Hf2TaWSi2 [P-4m2] by GGA-PBEsol (remark: doubtful: the cell and its end members may not have kept one structure) => mixing energy relative to HfTaSi and HfWSi in the P4/nmm structure -31.36 meV/atom